DFT results

decomposition of adsorbed SiClN(C(CH₃)(NCH₃))(CH₃) to adsorbed SiN(C(CH₃)(NCH₃))(CH₃) and adsorbed Cl over the Ru/Si-terminated (110) surface of RuSi in the CsCl structure
functional: r²SCAN+rVV10//rev-vdW-DF2
remark: the same calculation in rev-vdW-DF2 missed its lab check; the surface itself rearranges
activation barrier from the adsorbed reactant: 1.08 eV

CH₃CHCH* → CH₂CHCH* + H* on the Si-terminated TaSi₂(10-12) surface
functional: optB88-vdW//rev-vdW-DF2
remark: the same calculation in rev-vdW-DF2 missed its lab check
activation barrier from the adsorbed reactant: 1.38 eV

elementary step CH₃NH* + * → CH₂NH* + H* on Ir(111)
functional: rev-vdW-DF2
remark: this method missed its lab check
activation barrier from the adsorbed reactant: 0.56 eV

the reaction NH* → H* + N* on Si/Ti-terminated C54-TiSi2(131) (axes a < b < c)
functional: RPBE//rev-vdW-DF2
activation barrier from the adsorbed reactant: 1.69 eV

scission of surface-bound HCOOH into surface-bound HCO and OH on Ni(111)
functional: r²SCAN+rVV10//rev-vdW-DF2
remark: the same calculation in rev-vdW-DF2 missed its lab check
activation barrier from the adsorbed reactant: 0.52 eV
energy of the transition state relative to the gas-phase reactant: -0.32 eV

reaction Rh(CH3CH(CH2)CH3)F3* → Rh(CH3CH(CH2)CH3)F2* + F* on Al/Rh-terminated RhAl(110)
functional: optB88-vdW//rev-vdW-DF2
remark: the same calculation in rev-vdW-DF2 missed its lab check
activation barrier from the adsorbed reactant: 0.35 eV

the reaction cyclo[CH2CH2CH2CH2CH2]* → cyclo[CH2CH2CH2CH2CH]* + H* on Al/Ni-terminated NiAl(110)
functional: optB88-vdW//rev-vdW-DF2
remark: the same calculation in rev-vdW-DF2 missed its lab check
activation barrier from the adsorbed reactant: 1.40 eV
energy of the transition state relative to the gas-phase reactant: 0.93 eV

elementary step CHCO* + * → CHC* + O* on Ru(10-11)
functional: rev-vdW-DF2
remark: this method missed its lab check
activation barrier from the adsorbed reactant: 0.78 eV